{"compound": "monoclinic HfO2", "space_group": "P21/c", "system": "S on O's site, charge +3, spin 1/2, on the O site with 3 Hf at a mean 2.08 Å, about C1 symmetry, nucleus: O with 1 S at 1.98 Å and 3 Hf at 2.12 to 2.20 Å, 1.98 Å from the atom with the most spin", "method": "DD-PBE0 on HSE06 geometries", "remark": "this charge is never the stable one", "¹⁷O Fermi contact term [MHz]": -38.1, "electron–nuclear dipolar coupling constant T for ¹⁷O (A∥ = A_iso + 2T) [MHz]": -23.7, "¹⁷O quadrupole coupling constant [MHz]": -4.73, "integrated spin magnetization in the atom's Voronoi volume [electrons]": 0.145}
{"compound": "rutile polymorph of TiO2", "system": "(101) film at -0.5% biaxial strain, space group P21/c, the ideal rutile cell's axes", "method": "PBEsol", "remark": "the same calculation in r2SCAN+rVV10 missed its lab check; its symmetry isn't settled; r2SCAN+rVV10 missed a lab check of how strain shifts anatase's soft mode; undoped rutile TiO2 comes out much too soft", "soft phonon frequency for polarization along a [cm^-1]": 70, "frequency of the soft mode polarized along b [cm^-1]": 100, "soft-mode frequency along the c axis [cm^-1]": 70, "Δε_soft/ε_ion along a": 0.22, "soft-mode share of the b-axis lattice permittivity": 0.94, "soft-mode share of the c-axis lattice permittivity": 0.94}
{"compound": "gas-phase dissociative ionization e⁻ + SiCl(NHMe) → SiCl⁺ + NHMe + 2 e⁻", "method": "PBE0-D3(BJ)//ωB97X-D3(BJ)", "remark": "not checked against measurements", "0 K thermochemical threshold energy [eV]": 11.59}
{"compound": "VAl3", "space_group": "I4/mmm, #139", "system": "V-rich by 0.2 at.%, D0_22 phase", "method": "PBEsol + dilute-defect thermodynamics", "remark": "the same calculation in r2SCAN missed its lab check on diffusion in compounds", "effective activation energy of Al vacancy diffusion along the c axis at 300 °C (formation + migration) [eV]": 2.61, "apparent c-axis diffusion activation energy at 300 °C, V antisite–vacancy complex mechanism, formation plus migration [eV]": 2.51}
{"compound": "Al adatom on CuAl(100) (C2/m, Al/Cu termination)", "system": "ideal cleavage, energetically preferred termination, indexed in the cell with β = 125°", "method": "r2SCAN + transition-state theory with r2SCAN vibrations", "remark": "this method missed its lab check on pure metals' adatoms; a lower path may exist; this ideal face wouldn't be stable in equilibrium", "base-10 logarithm of the defect diffusion coefficient (cm²/s) across [0-10] at 300 °C": -10.4, "common logarithm of the surface mass-transport product δD (cm³/s) across [0-10] in stoichiometric material at 100 °C": -28.1, "common logarithm of the surface mass-transport product δD (cm³/s) across [0-10] in stoichiometric material at 300 °C": -21.3, "common logarithm of the surface mass-transport product δD (cm³/s) across [0-10] in stoichiometric material at 400 °C": -19.5}
{"compound": "F on O's site in amorphous In-Ga oxide (In:Ga = 1:5)", "system": "at an O site originally bonded to Ga at 1.82 Å, Ga at 1.85 Å, In at 2.13 Å", "method": "HISS", "remark": "a learned potential made the glass; not checked against measurements; one site in one model; includes a lasting rearrangement of the glass", "(-/+) CTL below the CBM [eV]": -0.09}
{"compound": "clean Si(111)-2×2 with adatoms", "system": "gain peak (mostly the antisymmetric C-H stretch of CH3 bonded to Si) in the infrared difference spectrum (after less before, reacting groups only, field normal to the surface, 20 cm-1 line width) of the step SiH3CH3(g) → SiH2CH3* + H* (at an adatom and the nearest rest atom (bare Si and bare Si)), 1.5 nm² supercell", "method": "r2SCAN+rVV10", "remark": "not checked against measurements; this method's intensities are noisy on Si and Ge, and weak ones by twofold or more; the product may have lower forms", "IR band strength gained per cell, quoted for a single line with the same peak height [km/mol]": 1.7}
{"compound": "the gas-phase reaction cyclo[C(CH3)(SiI3)CHCHCHCH] → MeCp + SiI3", "method": "PBE0-D3(BJ)", "remark": "not checked against measurements", "reaction enthalpy at 298 K [kJ mol⁻¹]": 248.5, "ΔS_rxn (298 K, 1 bar) [J/(mol K)]": 210}
{"compound": "reaction Al(C2H5)3* → Al(C2H5)2* + C2H5* on Al-terminated RuAl(100) precovered with 1.9 tmm per nm²", "system": "1.07 nm² cell, tmm: trimethylenemethane", "method": "harmonic transition-state theory on RPBE//rev-vdW-DF2", "remark": "the barrier may be too high, as the path starts above the reactants' lowest state; may be too fast, as any rise to the separated fragments isn't counted; the reactant is unbound in this method, so this means little", "log10 of the rate constant of the forward reaction in s⁻¹ at 200 °C": 2.5, "log10 of the rate constant of the forward reaction in s⁻¹ at 300 °C": 4.4, "log10 of the rate constant of the forward reaction in s⁻¹ at 400 °C": 5.7}
{"compound": "amorphous InGaZnO_x (In/Ga/Zn molar ratio 1/2/1)", "system": "Zn atom (neighbours O at 1.94, 2.01, 2.05 and 2.06 Å; nearest metal Zn at 2.99 Å), quenched, defect-free, sample ID 2", "method": "r2SCAN ΔSCF", "remark": "not checked against measurements; a learned potential made the glass", "Zn 2p core-level binding energy shift relative to the Zn average in the defect-free film [eV]": 0.21}
{"compound": "amorphous InGaZnO_x (In/Ga/Zn molar ratio 1/3/2)", "system": "metal with a share of the trapped electrons at interstitial H (charge -1; with two electrons trapped on metals)", "method": "HSE06 ΔSCF on r2SCAN geometries", "remark": "not checked against measurements; a learned potential made the glass; some sites may ionize in a larger cell; some sites include a lasting rearrangement of the glass; most sites are probably less stable than at charge +1", "In 3d ΔBE spread (1σ over the 14 selected sites that are In) [eV]": 0.27}
{"compound": "β-Ga2O3(010), hydroxylated, terminal OH 5.8 nm⁻², bridging OH 5.8 nm⁻²", "system": "reaction O-H* + ZnMe2 → O-ZnMe* + CH4 (first ligand exchange), surface cell area 1.37 nm²", "method": "rev-vdW-DF2//r2SCAN+rVV10", "remark": "not checked against measurements", "adsorption energy of the reactant before it reacts (negative values mean binding) [eV]": -0.54, "energy of reaction between isolated reactants and isolated products [eV]": -1.68, "reaction energy excluding product desorption (separated reactants to adsorbed products) [eV]": -1.80, "energy of desorption of the gaseous product [eV]": 0.12}
{"compound": "clean Mo(110)", "system": "reaction InMe3 → InMe2* + Me* (InMe3 = trimethylindium) at a full inhibitor layer of (dimethylamino)trimethylsilane (bound by SiMe3(NMe2) → SiC5H14N* + ½ H2; 2.0 per nm²), 1.54 nm² supercell, gas pressure 10 Pa", "method": "transition-state theory on r2SCAN+rVV10", "remark": "not checked against measurements; from a constrained structure, not a true saddle; other bonds change too; the inhibitors move aside, over an unknown barrier; the top may be a constrained point on the way into the layer; with estimated vibrations", "base-10 logarithm of the reverse rate coefficient in s⁻¹ at 250 °C": -8.2}
{"compound": "oxygen interstitial close to the amorphous HfO2/amorphous InGaZn4O7 interface", "system": "2.8 Å into the amorphous InGaZn4O7 from interface 1, bonded to 1 In + 1 O + 1 Zn at charge +1, bonded to 1 Ga + 3 Zn at charge -2", "method": "r2SCAN", "remark": "one site in one model; a metastable level in HSE06; the glass itself may hold the carrier; the defect moves or rebonds away from this site; its depth differs with its charge; the same calculation in HSE06 missed its lab check", "ε(0/-1) − E_VBM, a-InGaZn4O7 [eV]": 1.02, "ε(-1/-2) − E_VBM, a-InGaZn4O7 [eV]": 0.82}
{"compound": "Ge(100)-(2×1) with two H atoms per dimer, one at each end", "system": "surface Ge atom (bonded to 3 Ge, and to Hf of the adsorbate; 0.2 Å above the adsorbate-free surface's top heavy atom) beside the adsorbed product of the step Ge-H* + Hf(NMe2)4 → Ge-Hf(NMe2)3* + HNMe2, 0.78 nm⁻² coverage", "method": "HSE06 ΔSCF on r2SCAN+rVV10 geometries", "remark": "its lab check passed, but had no case like this; a 3p hole stands in for the 3d one; the product may have lower forms", "E_B(Ge 3d5/2) (adsorbate-free surface E_vac = 0, calibrated to one experimental line) [eV]": 33.37, "Ge 3d5/2 CLS relative to the substrate component [eV]": -0.34}
{"compound": "Nb", "system": "Mn-vacancy complex (V(Nb)–Mn(Nb)), lowest-energy structure on the migration pathway", "method": "PBEsol", "remark": "this method missed its lab check", "lowest eigenvalue of the elastic dipole tensor (positive for lattice expansion) [eV]": -18.1, "P_2, elastic dipole tensor eigenvalue with P_1 ≤ P_2 ≤ P_3 (positive for expansion) [eV]": -18.1, "largest eigenvalue of the defect force-dipole tensor (positive when the defect expands the lattice) [eV]": -16.8}